C16H16Cl2O2Sn (Cc) | r2SCAN+rVV10 shifted to the HSE06 gap | principal index of refraction at λ = 589 nm with vibration direction 11° from c: 1.75 | refractive index n along [010] at λ = 589 nm: 1.75 | principal refractive index at 589 nm (14° from a): 1.79
tetragonal CaGaAlSe4 (P4/nbm, No. 125) | r2SCAN+rVV10 shifted to the HSE06 gap | refractive index for 589 nm light polarised normal to the c axis: 2.49 | refractive index along the c axis at 589 nm: 2.67
Zn2Mn3O8 (C2/m) | r2SCAN+U shifted to the HSE06 gap | principal refractive index at 589 nm (5° from a): 2.37 | refractive index n along [010] at λ = 589 nm: 2.53 | refractive index at 589 nm approximately along c*: 2.54
Cs3Sr2I2Cl5 (I4/mmm) | r2SCAN shifted to the HSE06 gap with spin–orbit coupling | refractive index for 589 nm light polarised normal to the c axis: 1.71 | refractive index along the c axis at 589 nm: 1.73
monoclinic K2PaBr6 (P21/c, No. 14) | r2SCAN+rVV10 shifted to the HSE06 gap | principal refractive index at 589 nm (3° from a): 1.75 | refractive index n along [010] at λ = 589 nm: 1.75 | refractive index at 589 nm approximately along c*: 1.76
orthorhombic Y3InO6 (Cmc21, No. 36) | r2SCAN shifted to the HSE06 gap | index of refraction along a at a wavelength of 589 nm: 1.97 | refractive index n along [010] at λ = 589 nm: 2.00 | refractive index along the c axis at 589 nm: 2.05
CaPdGeO5 (C2/c) | r2SCAN shifted to the HSE06 gap | refractive index along the c axis at 589 nm: 2.62 | RI (589 nm, ⊥ bc plane): 2.97 | refractive index n along [010] at λ = 589 nm: 3.00
monoclinic KCoMoCl6 (C2, No. 5) | r2SCAN+U+rVV10 shifted to the HSE06 gap | refractive index along the c axis at 589 nm: 1.81 | index of refraction along a at a wavelength of 589 nm: 1.86 | refractive index n along [010] at λ = 589 nm: 1.86